| Crystal | Space group | Case | Method | Remark | Overall reaction energy per atom removed [eV] |
|---|---|---|---|---|---|
| anatase TiO2(101) after fluorination to 10.3 F nm⁻² | - | reaction Ti* + 4 F* + 2 NH3(g) → Ti vacancy + TiF4(NH3)2(g) at a top Ti atom (originally bonded to 4 O and 2 F), in-plane supercell area: 1.16 nm2 | HSE06-D3(BJ)//r2SCAN+rVV10 | not checked against measurements | 2.20 |
| GaF3(01-12) (5-fold-coordinated site) | - | reaction Ga* + 3 F* + 3 CF3COOH(g) → Ga vacancy + Ga(CF3COO)3(g) + 3 HF(g) at a top Ga atom (originally bonded to 5 F), in-plane supercell area: 2.01 nm2 | HSE06-D3(BJ)//r2SCAN+rVV10 | r2SCAN+rVV10 missed its lab check on which materials etch | 3.80 |
| ScF3(100) (5-fold-coordinated site) | - | reaction Sc* + 3 F* + CH3CN(g) → Sc vacancy + ScF3(CH3CN)(g) at a top Sc atom (originally bonded to 5 F), in-plane supercell area: 1.62 nm2 | HSE06-D3(BJ)//r2SCAN+rVV10 | not checked against measurements; includes a rearrangement of the surface; the vacancy's form may be peculiar to r2SCAN+rVV10 | 4.56 |
| β-ZrF4 (-111) facet | - | reaction Zr* + 4 F* + 4 HCOOH(g) → Zr vacancy + Zr(HCOO)4(g) + 4 HF(g) at a top Zr atom (originally bonded to 6 F), in-plane supercell area: 1.80 nm2 | r2SCAN+rVV10 | this method missed its lab check on which materials etch | 3.48 |
| fluorinated (-111) surface of monoclinic HfO2 with 18.3 F atoms per nm² | - | reaction Hf* + 4 F* + Zn(C2H5)2(g) → Hf vacancy + HfF3(C2H5)(g) + ZnF(C2H5)(g) at a top Hf atom (originally bonded to 6 F; already out on the surface, 6.3 Å from its lattice site), 1.31 nm² cell of a rebuilt version of the surface | r2SCAN+rVV10 | this method missed its lab check on which materials etch; the surface has many rebuilt forms, and lower ones may exist; the surface is metastable, as it has a lower form | 3.62 |
| PbF2 in its bulk form | Fm-3m | etch reaction PbF2(s) + 2 NH3(g) → PbF2(NH3)2(g) | r2SCAN+rVV10 | - | 0.91 |
| (001)-oriented SnF4 surface | - | reaction Sn* + 4 F* + PEt3(g) → Sn vacancy + SnF4(PEt3)(g) at a top Sn atom (originally bonded to 6 F), in-plane supercell area: 1.65 nm2 | RPBE//r2SCAN+rVV10 | not checked against measurements | 0.35 |
| rutile SnO2(110) fluorinated to a coverage of 9.3 F atoms/nm² | - | reaction Sn* + 4 F* + 2 CH3OH(g) → Sn vacancy + SnF2(OCH3)2(g) + 2 HF(g) at a top Sn atom (originally bonded to 5 O and 1 F), in-plane supercell area: 1.29 nm2 | r2SCAN+rVV10 | this method missed its lab check on which materials etch; sensitive to the slab's thickness | 6.45 |